Simulation summary

NiScGe (No. 62) by r2SCAN => Sc 3d partial density of states at the Fermi level per eV per Sc atom 0.48, Ni 3d partial density of states at the Fermi level per eV per Ni atom 0.44, Ge 4s partial density of states at the Fermi level per eV per Ge atom 0.012, Ge 4p partial density of states at the Fermi level per eV per Ge atom 0.30
Ba5GeSi2 (No. 140) by r2SCAN => bare intraband plasma frequency ħω_p 1.45 eV, minimum unscreened ħω_p over polarizations 0.81 eV, ħω of the lowest plasmon 9.41 eV, opaque-surface solar absorptance α_sol 57 %, luminous transmittance T_lum for a 10 nm thin film 33 %, width of the energy range where the principal components of Re ε differ in sign 0.00 eV
TbVO8Se2 (No. 11) by r2SCAN => VB1–VB2 splitting 0.09 eV
K2NaP (P63/mmc) by r2SCAN+rVV10 => principal component of the electric field gradient at the potassium site -0.91 ×10²¹ V/m², K-site field-gradient asymmetry parameter 0.00, K quadrupolar coupling magnitude 1.32 MHz, K NQR frequency ν_NQR (highest line) 0.660 MHz, principal component of the electric field gradient at the sodium site 2.15 ×10²¹ V/m², Na-site field-gradient asymmetry parameter 0.00
AgPdAuO4 (Imma) by r2SCAN => modulus of elasticity in shear 22.0 GPa, E-modulus 62.3 GPa, lateral contraction ratio ν 0.42, crystallographic density Dx 8.45 g/cm³, bulk modulus −V(∂P/∂V) 122 GPa, universal elastic anisotropy index 4.0
FeCoPd4 (P4/mmm) by r2SCAN => saturation magnetisation μ_0M_s 0.92 T, spin polarization P at the Fermi energy -61 %
PtIrCa4 (No. 15) by r2SCAN => V/N 26.7 Å³ per atom
NbCo4Ag (F-43m) by r2SCAN => color coordinate L* 80, CIELAB a* 4, b* -1, chroma (C*ab) 4